First-principles data

According to HSE06, NbWMo4 intermetallic (Cmmm, orthorhombic) has a density of states within about 0.2 eV of the Fermi level of 0.410 states/eV per atom, a shear modulus (Hill average) of 133.6 GPa, a Young's modulus (Hill average) of 345.8 GPa, a Poisson's ratio (Hill average) of 0.294, a longitudinal speed of sound in a polycrystal of 6.290 km/s and a transverse speed of sound in a polycrystal of 3.400 km/s.
At the OFR2 level, SnSiC2 (R3m) shows a density of states within about 0.2 eV of the Fermi level of 0.220 states/eV per atom.
According to optPBE-vdW, Lu2ZnNi2 intermetallic (Immm, orthorhombic) has a density of states within about 0.2 eV of the Fermi level of 0.634 states/eV per atom.
According to HSE06, RhCo3Al4 (P4/mmm) (+2.25% uniaxial strain along [001]) has a density of states within about 0.2 eV of the Fermi level of 0.222 states/eV per atom.